DFT results

CuHg2AlSe4 (I-4) by DFT (PBEsol) (remark: without LO-TO splitting) -> highest optical phonon frequency at Γ 346 cm-1
rhombohedral In$_3$GaAlN$_5$ (R3m), biaxial ε$_∥$ = +3%, (10$\bar{1}$0) plane by PET-OMat-S (machine-learned potential) (remark: without LO-TO splitting) -> highest optical phonon frequency at Γ 690 cm-1